Calculated properties

When bis(ethylcyclopentadienyl)ruthenium(II) on the clean Ta(110) surface (coverage 0.81 per nm², intact) is calculated with r2SCAN+rVV10 (remark: partly dissociated, with a bond stretched by over 18%; at best metastable, as a reacted form is lower in r2SCAN+rVV10), the net charge of the adsorbed species by Bader partitioning is -2.62 e.
We ran r²SCAN on a Ge dangling bond with mixed back-bonding (two Si, one Ge) near SiO₂-covered relaxed Si₀.₅Ge₀.₅(001) (0.5 Å into the Si0.5Ge0.5 from interface 2, total charge +1, reaction: Ge-H + H in a bond of the channel → bare Ge + H2) (remark: one path at one site in one model; the same calculation in HSE06 missed its lab check) and found that its reverse energy barrier is 0.87 eV.
When an O atom (bonded to 3 In and 1 Zn; 2.79 Å from the defect) at interstitial H (charge -1; as a hydroxyl; nearest metals In at 2.6 Å, In at 2.7 Å, In at 2.7 Å, In at 2.7 Å and In at 2.7 Å) in non-crystalline In–Ga–Zn oxide with [In]:[Ga]:[Zn] = 4:1:1 is calculated with LAK on r2SCAN geometries (remark: such values missed their lab check; a learned potential made the glass; the structure isn't a minimum in HSE06; it may ionize in a larger cell; metals trap two of the electrons, and in HSE06 such forms are almost never as stable as charge +1), the nuclear quadrupole coupling constant C_Q of ¹⁷O is 1.64 MHz.
We ran HSE06 on V_As near the interface of coherently strained In₀.₅Ga₀.₅P on GaAs(001) (7.7 Å into the GaAs from interface 1, at a site bonded to 4 Ga) (remark: one site in one model; the defect moves or rebonds away from this site; this method missed its lab check) and found that its isotropic HFCC (69Ga) of the atom with the largest spin population, charge state -2 is -152.2 MHz.
When a complex of a substitutional Ta impurity at the W site and a substitutional N impurity at the Se site in 2H-WSe₂ (2H polytype, at the measured lattice, charge 0, Cs symmetry, local vibrational mode: the 4th highest of 4, mostly of atoms other than the defect's N, in a phonon gap) is calculated with r²SCAN, the kinetic energy fraction of the mode localized on a Ta neighbor at 2.01 Å from the defect N is 0.23, the squared amplitude of the normalised mass-weighted eigenvector on a W atom 1.99 Å from the defect N, larger of 2 such values is 0.20 and the lesser of the fractional contributions to the mode kinetic energy from the 2 W neighbours 1.99 Å away from the N of the defect is 0.19.
When an O atom (bonded to 2 In and 1 Ga; to 3 In and 1 Ga without the defect; 3.71 Å from the defect) at an O vacancy with one H 3.2 Å away (charge -1; as H on metal; the missing O was bonded to 4 In; the metals nearest to the vacant site are In at 1.8 Å, In at 1.8 Å, In at 2.4 Å, In at 3.8 Å and In at 3.8 Å) in non-crystalline In-Ga oxide of metal composition In:Ga = 3:1 is calculated with r²SCAN (remark: not checked against measurements; a learned potential made the glass; metals trap two of the electrons, and in HSE06 such forms are almost never as stable as charge +1; without the cell's charged background, about 0.2 eV higher per unit of positive charge; with the core hole its sign may differ), the initial-state O 1s core-level shift (CLS) from the mean O binding energy in the defect-free film is -0.16 eV and the initial-state oxygen 1s core-electron binding energy minus that of the same atom without the defect is -0.12 eV.
When a surface O atom (bonded to H and 2 La; accepting an H bond from N; 0.1 Å above the adsorbate-free surface's top heavy atom) beside intact adsorbed aniline on hydroxylated hexagonal La2O3(0001), with 10.0 OH per nm² (coverage 0.83 per nm²) is calculated with r2SCAN ΔSCF on r2SCAN+rVV10 geometries (remark: its lab check passed, but had no case like this; one of several forms of this termination; the surface is metastable, as it has a lower form; the substrate's O line converged slowly; a bond of the surface opens; a little less sure, as it converged slowly), the XPS chemical shift of O 1s from the substrate component is 2.46 eV and the core-hole screening contribution to the O 1s BE shift relative to the substrate signal is 1.44 eV.
We ran HSE06 on r2SCAN geometries on a Ga atom (bonded to 4 O; to 5 O without the defect; 3.20 Å from the defect) at interstitial H (charge -1; as H on metal; nearest metals Zn at 1.6 Å, Zn at 1.8 Å, Ga at 3.1 Å, Ga at 3.2 Å and Zn at 3.3 Å) in amorphous Ga-Zn oxide (Ga:Zn = 1:1) (remark: such values missed their lab check; a learned potential made the glass; usually not the lowest form at this charge) and found that its ⁷¹Ga quadrupole coupling constant (C_Q) is 35.9 MHz.
When zinc interstitial in amorphous Ta₅₀N₃₂O₁₈ (relaxed from the largest voids, mean over sites) is calculated with RPBE on r2SCAN geometries (remark: the same calculation in r2SCAN missed its lab check; a learned potential made the glass; the glass settled further at some sites; single hops understate the barrier to diffusion), the Em of the easiest single hop is 0.85 eV and the solution energy at the transition state of the lowest-barrier hop (bulk Zn reference) is 2.13 eV.
When a Si vacancy in zircon (ZrSiO₄) (net spin 0 μB at charge -2 and 1 μB at charge -3, in a metastable form at charge -3) is calculated with r²SCAN (remark: one charge is never the lowest (negative U); this method missed its lab check), the E(3−/2−) - E_VBM is 4.86 eV and the E_CBM - E(3−/2−) is 0.38 eV.
When oxygen vacancy with incorporated hydrogen near the interface between amorphous Al₂O₃ and the amorphous SiO₂ beneath it (0.5 Å into the amorphous SiO2 from interface 1) is calculated with HISS (remark: one site in one model; includes a wider rearrangement of the stack; an unsure charge correction; the same calculation in HSE06 missed its lab check), the Et − Ev (+1/-1), a-Al₂O₃ is 4.95 eV.
When the Ta_Cu–F_Cu defect pair in cubic Cu (Fm3̄m) (108-site supercell, 2.01 Å apart, on lattice sites 2.53 Å apart, sharing 4 host neighbours) is calculated with r²SCAN (remark: this method missed its lab check on indium's pairs in Cu and Ag; the interaction reaches far, so further shells and periodic images may matter), the pair binding energy (positive when binding is favorable) is 0.582 eV.
We ran HSE06 on an O atom (bonded to 1 Si at 1.59 Å and 1 Sb at 1.92 Å with an angle of 170°; bonded to the added Sb; 3.8 Å into the amorphous SiO2 from the interface) at a Si dangling bond (backed by three O) with Sb in place of the Si (charge 0; 3.0 Å into the amorphous SiO2 from the interface) in a stack of SiO2 on Si(001) (remark: one small model of the interface) and found that its ground-state intrinsic atomic orbital (IAO) charge on the oxygen atom is -0.94 e.
When I transfer from adsorbed SiFI₂ to the Mo/Si-terminated tetragonal MoSi₂(110) surface to give SiFI* and I* is calculated with rev-vdW-DF2 (remark: this method missed its lab check; the top lies below the separated reactants or products), the energy barrier for the surface reaction from the adsorbed initial state is 0.15 eV.
When Al(C₂H₅)₃ adsorbed on Al-terminated Al₃Ti(110) precovered with 10.0 Cl per nm² (1.4 nm² cell) is calculated with rev-vdW-DF2 (remark: the surface itself rearranges; the layer has a lower arrangement that the search missed; may include a further rebuilding of the surface), the net charge of the adsorbed species by Bader analysis is 0.02 e, the adsorption-induced work function change is 0.18 eV and the highest-frequency harmonic mode of the adsorbate is 2986 1/cm.
When a single Ta adatom at a square-microfacet (A-type) step on the Au(111) surface is calculated with r2SCAN+rVV10 (remark: the adatom is metastable, as it's lower once it enters or rearranges the surface), the energy change for attachment to the step from the lower terrace, relative to the terrace site is -1.569 eV.